Compound  Space group  System  Method  Result
AgHg2BS4  Pmn21  -  HSE06  magnetization M 0.00 Bohr magnetons per atom
ZnInAsTe  R3m, No. 160  -  r²SCAN+rVV10  calculated density 5.63 g/cc; energy above the convex hull of competing phases 10 meV atom⁻¹; cohesive energy of the solid 2.90 eV atom⁻¹
V₅Si₄  Pnma, No. 62  -  r²SCAN  average energy of a set of vacancies 1.13 eV
Ag2NiF4  Pbam  (010) surface  r²SCAN  E_vac − E_VBM 6.42 eV
MnSn2Te4  R-3m  -  r²SCAN+rVV10  ΔHf -0.34 eV atom⁻¹
Ti₄ZnGa₃  Fmmm, No. 69  -  r²SCAN  ΔHf -0.47 eV atom⁻¹
Ga₂Si₂O₇  P1̄, No. 2  -  r²SCAN  mean atomic volume 11.0 Å^3/atom
Hf₃GeN₂(101̄2)  P6₃/mmc, No. 194  -  r²SCAN  surface energy 1.78 J/m^2
Ca₂PdIn₃  Cm, No. 8  -  r²SCAN  shear modulus 24 GPa; modulus of elasticity 64 GPa
Cu₅Au₅Al₂(313̄)  C2/m, No. 12  slab: large  RPBE  Ead of H using RPBE -0.02 eV; Ead of S using RPBE -1.22 eV; RPBE adsorption energy of H relative to that of S 1.20 eV
CuAu-ordered Ga₀.₅Al₀.₅As  -  -  HSE06 with spin-orbit coupling  difference between the direct and fundamental band gaps (HSE06+SOC) 0.07 eV; HSE06 band gap reduction due to spin-orbit coupling 0.11 eV
Cs₃RbCu₄(SO₄)₈  P1̄, No. 2  -  r²SCAN+U  mean atomic volume 14.6 Å^3/atom
NaPt3Ga2  P6/mmm  -  r²SCAN  ΔHf -0.64 eV atom⁻¹
RuAsTe  P21/c  (100) surface  r²SCAN  surface energy 0.87 J/m^2
Ruddlesden-Popper Ba₂ZrO₄  -  -  DD-RSH-CAM  computed fundamental gap at the DD-RSH-CAM level 5.93 eV
K₂PdC₂  P3̄m1, No. 164  -  r²SCAN+rVV10  mean atomic volume 23.3 Å^3/atom